{"compound": "triclinic MgLuLa2Si2O9F", "space_group": "#1", "method": "r2SCAN+U ΔSCF", "Stokes shift ΔS for Ce³⁺ ions [eV]": 0.23}